Q: What does HSE06 give for KScSi2O6 [C2/c, monoclinic]?
A: The lattice thermal conductivity along the a axis at room temperature from the Boltzmann transport equation with HSE06 is 6.64 W/mK, the lattice thermal conductivity along the b axis at room temperature from the Boltzmann transport equation with HSE06 is 6.04 W/mK, the phonon thermal conductivity along c at room temperature from Boltzmann transport calculations with the HSE06 hybrid functional is 9.11 W/mK, the κ-weighted median phonon MFP (HSE06, BTE, 300 K) is 29.4 nm, the orientation-averaged phonon thermal conductivity at room temperature excluding phonon-isotope scattering (BTE with the HSE06 hybrid functional) is 7.35 W/mK and the τ_4ph⁻¹/τ_tot⁻¹ for heat-carrying phonons at room temperature (HSE06, Boltzmann equation) is 7.0 %.